Al8CuPtIr2 in C222 by RPBE (remark: doubtful: the average over energy may be far from the value at the Fermi level itself, and can even change the other way) → density of states N(E) averaged over approximately EF ± 0.4 eV 0.425 states/eV per atom